Simulation summary

- pristine Cu2O(111), I atom (bonded to Cu of the surface) of reacted SiH2I2 (split into H2ISi (on Cu and O) and I (on Cu)), coverage = 0.81/nm2: PBEsol ΔSCF on r²SCAN+rVV10 geometries (remark: its lab check passed, but had no case like this; another termination may be more stable; the surface is metastable, as it has a lower form; includes a rearrangement of the slab; other products may be lower) I 3d5/2 binding energy (referenced to the vacuum level of the adsorbate-free surface, calibrated to one measured line) 624.43 eV